DFT results

Task: estimate the HISS result for an oxygen vacancy (V_O) in cassiterite (tin(IV) oxide) (net spin 0 μB at charge +2 and 1 μB at charge +1) (remark: from an extrapolated curve; such barriers missed their lab check, and real ones can be far lower).
Answer: classical electron trapping barrier from configuration-coordinate potential energy curves, defect charge +2 before capture 0.00 eV, Marcus electron-capture barrier, q = +2 0.01 eV and Marcus hole-capture barrier, q = +1 1.18 eV